Simulation summary

## NiO2 [P63mc]
r²SCAN+U+rVV10 and r²SCAN+U results
highest electromechanical coupling k² in the thickness-shear mode: 0.5 %
largest effective e31 of a substrate-clamped film: 0.11 C/m²
maximum harvesting FOM (e31,f)²/(ε_0ε_r): 0.15 GPa

## orthorhombic-I ZrO2
DFT (r2SCAN) results
band center of the strongest IR absorption: 362 cm⁻¹
maximum IR mode intensity: 573 km/mol
combined IR intensity of all vibrational modes: 3799 km/mol
maximum polar-mode LO frequency ωLO: 787 cm⁻¹
observed: ZrO2 (fluorite, Fm-3m): zone-centre LO phonon = 680 cm⁻¹

## WTe2 [Pmn21], at 300 K
r²SCAN+rVV10 results
100 × F_cubic/F_harmonic at classical thermal displacements: 15
four-phonon share of heat-carrying phonon scattering in per cent: 2
percent of lattice heat conduction due to interband phonon tunneling: 0.00

## BaP8 [P-1], electron carriers
HSE06+SOC results
S (300 K, doping 1e+18 cm⁻³): -515 μV K⁻¹
S (300 K, doping 1e+19 cm⁻³): -320 μV K⁻¹
S (300 K, doping 1e+20 cm⁻³): -150 μV K⁻¹
S (300 K, doping 1e+21 cm⁻³): -36 μV K⁻¹

## BaNiN3 [C2/m]
DFT (r2SCAN) results
ω_max: 2004 cm⁻¹
centroid of the phonon DOS: 390 cm⁻¹
Debye temperature from the first moment of the phonon density of states: 748 K
largest phonon band gap: 1198 cm⁻¹
zero-point energy: 72.5 meV per atom
constant-volume specific heat (Cv, 298 K): 0.405 J/(g K)

## Zr4CO [Pnc2]
DFT (r2SCAN) results
superconducting energy gap: 0.67 meV
relative width of the superconducting gap distribution: 23 %
λL: 110 nm
coherence length ξ: 42 nm
electronic heat capacity coefficient renormalised by electron-phonon coupling: 15 mJ/(K² mol of formula units)
density of states at the Fermi level for both spins: 0.62 per eV per atom

## SnP2Se6 [R3]
r²SCAN+rVV10 and r²SCAN results
remark: signs depend on the cell's orientation
piezoelectric stress coefficient e11: 0.03 C/m²
piezoelectric stress coefficient e14: -0.11 C/m²
piezoelectric stress coefficient e15: 0.03 C/m²
piezoelectric stress coefficient e22: -0.09 C/m²
piezoelectric stress coefficient e31: 0.00 C/m²
piezoelectric stress coefficient e33: 0.02 C/m²

## BaCaCrF7 [P2/c]
r²SCAN+U results
Cr a-axis RMS displacement at 298 K: 0.081 Å
root mean square displacement (RMSD) of Cr along the crystallographic b axis at 298 K: 0.083 Å
square root of the c-axis mean-square displacement (MSD) of Cr at 298 K: 0.077 Å
F a-axis RMS displacement at 298 K: 0.117 Å
root mean square displacement (RMSD) of F along the crystallographic b axis at 298 K: 0.119 Å
square root of the c-axis mean-square displacement (MSD) of F at 298 K: 0.116 Å